Simulation summary

We ran DFT-PBEsol on MgHg2ZnSe4 in R3m (+1.6% uniaxial strain along [0001]) and found that its strain energy per atom is 1.328 meV per atom and its uniaxial stress (tension positive) is 1.018 GPa. When the strontium tin fluoride SrSnF₆ in Fm3̄m is calculated with r2SCAN+SOC, the calculated energy band gap is 6.70 eV.